Computed values

| formula | case | method | remark | result |
|---|---|---|---|---|
| Si(100)-(2×1):H with one H per dimer atom | inhibitor layer of butanal (bound by butanal + H* → C4H9O*), lateral cell area: 1.18 nm² | r2SCAN+rVV10 | this method missed its lab check on layers' densities and losses; this layer may not form | saturation coverage (until sites run out or further molecules gain over 0.5 eV less than the first) 6.8 molecules per nm² |
| amorphous multicomponent oxide with In, Ga and Zn cations in a mole ratio of 2:1:1 | Ga atom (bonded to 5 O at 1.84 to 2.23 Å), no defects, quench #1 | LAK on r2SCAN geometries | such values missed their lab check; a learned potential made the glass; the sign means little, as η is near 1 | quadrupole coupling C_Q of ⁷¹Ga -25.9 MHz |
| amorphous ternary oxide containing indium and zinc in a mole ratio of 1 to 3 | O atom (bonded to 2 In and 2 Zn; 3.07 Å from the defect) at interstitial H (charge -1; as a hydroxyl; nearest metals Zn at 2.6 Å, In at 2.7 Å, In at 2.8 Å, Zn at 2.9 Å and Zn at 2.9 Å) | HSE06 on r2SCAN geometries | such values missed their lab check; a learned potential made the glass; it may ionize in a larger cell; metals trap two of the electrons, and in HSE06 such forms are almost never as stable as charge +1; the sign means little, as η is near 1 | quadrupole coupling C_Q of ¹⁷O -2.22 MHz |
| aqueous cleavage of the Si-H bond of SiH(SiH3)2-H (a cluster model of silicon) by water (helped by ethylenediamine) | associative attack at 1 molar etchant, with 3 more water molecules included explicitly | LC-ωPBE-D3(BJ)/SMD//B3LYP-D4 | this method missed its lab check; the change with temperature is unreliable | log10 of the Eyring rate per bond in s⁻¹ (80 °C, 1 mol/L of etchant) -0.7 |